Computed values

| Crystal | Space group | Case | observed | Functional | Remark | Result |
|---|---|---|---|---|---|---|
| ZrW3S8 | Pmm2, #25 | - | - | GGA-PBE | - | calculated band gap 0.00 eV |
| RuRh | C2/m, #12 | -1.6% biaxial strain in the (100) plane | - | GGA-PBE | - | density of states within about 0.2 eV of the Fermi level 1.137 states/eV per atom; mean Fermi velocity 5.162 10⁵ m/s; energy relative to the unstrained cell 15.91 meV/atom; mean in-plane stress, positive in tension -11.56 GPa |
| PdTe2 | P-3m1, #164 | -3% biaxial strain in the (0001) plane | - | PET-OMAD-S (machine-learned potential) | without LO-TO splitting | highest zone-center phonon frequency 182 cm⁻¹ |
| Cu2Sb-type MnAlGe | - | -2% uniaxial strain along [001] | unstrained MnAlGe (Cu2Sb type, P4/nmm): ordered moment = 1.7 μB (for Mn, M(I) site) | GGA-PBE | - | density of states within about 0.2 eV of the Fermi level 0.491 states/eV per atom; spin polarisation near the Fermi level -44.66 %; largest spin moment on one atom 1.893 μB |